Computed values

SevenNet-0 (machine-learned potential) run on NbTaLi2S6 (R3, No. 146) finished: bulk modulus K = 14 GPa
r2SCAN run on elemental tantalum (Ta) (Im-3m, No. 229) finished: bulk modulus K = 204 GPa; vs measured: bulk modulus = 200 GPa (298 K, isothermal)